Calculated properties

## the gas-phase reaction Pt(mmp)2 → Pt(mmp) + mmp, mmp: 1-methoxy-2-methyl-2-propoxo
a collision-limit estimate on ωB97M(2)//PBE0-D3(BJ) results
remark: not checked against measurements
log10 of the upper limit to the high-pressure-limit rate constant (s⁻¹) at 200 °C: -25.9
log10 of the upper limit to the high-pressure-limit rate constant (s⁻¹) at 300 °C: -17.4
log10 of the upper limit to the high-pressure-limit rate constant (s⁻¹) at 400 °C: -11.5

## the gas-phase reaction SnH2(AsH3) → SnH2 + AsH3
a collision-limit estimate on CCSD(T)//PBE0-D3(BJ) results
remark: not checked against measurements
log10 of the upper limit to the high-pressure-limit rate constant (s⁻¹) at 200 °C: 10.9
log10 of the upper limit to the high-pressure-limit rate constant (s⁻¹) at 300 °C: 11.7
log10 of the upper limit to the high-pressure-limit rate constant (s⁻¹) at 400 °C: 12.3

## gas-phase reaction PdI2 → PdI + I
a collision-limit estimate on r2SCAN-D4//PBE0-D3(BJ) results
remark: not checked against measurements
log10 of the upper limit to the high-pressure-limit rate constant (s⁻¹) at 200 °C: -5.4
log10 of the upper limit to the high-pressure-limit rate constant (s⁻¹) at 300 °C: -1.7
log10 of the upper limit to the high-pressure-limit rate constant (s⁻¹) at 400 °C: 0.9

## the gas-phase reaction TaPhF4 → TaF4 + Ph
a collision-limit estimate on CCSD(T)//PBE0-D3(BJ) results
remark: not checked against measurements
log10 of the upper limit to the high-pressure-limit rate constant (s⁻¹) at 200 °C: -17.9
log10 of the upper limit to the high-pressure-limit rate constant (s⁻¹) at 300 °C: -11.3
log10 of the upper limit to the high-pressure-limit rate constant (s⁻¹) at 400 °C: -6.7

## gas-phase reaction Cu(hfac)2(NH3) → Cu(hfac)2 + NH3, hfac: hexafluoroacetylacetonato
a collision-limit estimate on PBE0-D3(BJ) results
remark: not checked against measurements
log10 of the upper limit to the high-pressure-limit rate constant (s⁻¹) at 200 °C: 9.9
log10 of the upper limit to the high-pressure-limit rate constant (s⁻¹) at 300 °C: 11.0
log10 of the upper limit to the high-pressure-limit rate constant (s⁻¹) at 400 °C: 11.8

## gas-phase reaction CaF2 → CaF + F
a collision-limit estimate on PBE0-D3(BJ) results
remark: not checked against measurements
log10 of the upper limit to the high-pressure-limit rate constant (s⁻¹) at 200 °C: -46.7
log10 of the upper limit to the high-pressure-limit rate constant (s⁻¹) at 300 °C: -35.8
log10 of the upper limit to the high-pressure-limit rate constant (s⁻¹) at 400 °C: -28.1

## gas-phase reaction InMe2(StBu) → InMe2 + StBu
a collision-limit estimate on ωB97M-V//PBE0-D3(BJ) results
remark: not checked against measurements
log10 of the upper limit to the high-pressure-limit rate constant (s⁻¹) at 200 °C: -15.3
log10 of the upper limit to the high-pressure-limit rate constant (s⁻¹) at 300 °C: -9.3
log10 of the upper limit to the high-pressure-limit rate constant (s⁻¹) at 400 °C: -5.0

## the gas-phase reaction TaF3(OH)2 → TaF2(OH)2 + F
a collision-limit estimate on ωB97M-V//PBE0-D3(BJ) results
remark: not checked against measurements
log10 of the upper limit to the high-pressure-limit rate constant (s⁻¹) at 200 °C: -47.0
log10 of the upper limit to the high-pressure-limit rate constant (s⁻¹) at 300 °C: -35.7
log10 of the upper limit to the high-pressure-limit rate constant (s⁻¹) at 400 °C: -27.9

## the gas-phase reaction VCl3(OH) → VCl3 + OH
a collision-limit estimate on r2SCAN-D4//PBE0-D3(BJ) results
remark: not checked against measurements
log10 of the upper limit to the high-pressure-limit rate constant (s⁻¹) at 200 °C: -24.2
log10 of the upper limit to the high-pressure-limit rate constant (s⁻¹) at 300 °C: -17.0
log10 of the upper limit to the high-pressure-limit rate constant (s⁻¹) at 400 °C: -11.9

## gas-phase reaction Cd(NMe2) → Cd + NMe2
a collision-limit estimate on PBE0-D3(BJ) results
remark: not checked against measurements; at the collision or kT/h limit
log10 of the upper limit to the high-pressure-limit rate constant (s⁻¹) at 200 °C: 13.0
log10 of the upper limit to the high-pressure-limit rate constant (s⁻¹) at 300 °C: 13.1

## gas-phase reaction SiF4(NHMe2) → SiF4 + HNMe2
a collision-limit estimate on ωB97M(2)//PBE0-D3(BJ) results
remark: not checked against measurements
log10 of the upper limit to the high-pressure-limit rate constant (s⁻¹) at 200 °C: 12.4

## the gas-phase reaction Ti(SiCl3)Cl3 → TiCl3 + SiCl3
a collision-limit estimate on r2SCAN-D4//PBE0-D3(BJ) results
remark: not checked against measurements
log10 of the upper limit to the high-pressure-limit rate constant (s⁻¹) at 200 °C: 0.3
log10 of the upper limit to the high-pressure-limit rate constant (s⁻¹) at 300 °C: 3.7
log10 of the upper limit to the high-pressure-limit rate constant (s⁻¹) at 400 °C: 6.1

## gas-phase reaction HfF(NMe2)3 → Hf(NMe2)3 + F
a collision-limit estimate on ωB97M(2)//PBE0-D3(BJ) results
remark: not checked against measurements
log10 of the upper limit to the high-pressure-limit rate constant (s⁻¹) at 200 °C: -57.8
log10 of the upper limit to the high-pressure-limit rate constant (s⁻¹) at 300 °C: -44.7
log10 of the upper limit to the high-pressure-limit rate constant (s⁻¹) at 400 °C: -35.5

## gas-phase reaction TeMe(NHMe) → TeMe + NHMe
a collision-limit estimate on CCSD(T)//PBE0-D3(BJ) results
remark: not checked against measurements; spin-orbit coupling is treated only roughly
log10 of the upper limit to the high-pressure-limit rate constant (s⁻¹) at 200 °C: -3.3
log10 of the upper limit to the high-pressure-limit rate constant (s⁻¹) at 300 °C: 0.4
log10 of the upper limit to the high-pressure-limit rate constant (s⁻¹) at 400 °C: 3.0

## gas-phase reaction B(SMe)3 → B(SMe)2 + SMe
a collision-limit estimate on r2SCAN-D4//PBE0-D3(BJ) results
remark: not checked against measurements
log10 of the upper limit to the high-pressure-limit rate constant (s⁻¹) at 200 °C: -22.7
log10 of the upper limit to the high-pressure-limit rate constant (s⁻¹) at 300 °C: -15.3
log10 of the upper limit to the high-pressure-limit rate constant (s⁻¹) at 400 °C: -10.1

## the gas-phase reaction SiH3(NiPr2) → SiH3 + NiPr2
a collision-limit estimate on r2SCAN-D4//PBE0-D3(BJ) results
remark: not checked against measurements
log10 of the upper limit to the high-pressure-limit rate constant (s⁻¹) at 200 °C: -17.5
log10 of the upper limit to the high-pressure-limit rate constant (s⁻¹) at 300 °C: -11.1
log10 of the upper limit to the high-pressure-limit rate constant (s⁻¹) at 400 °C: -6.7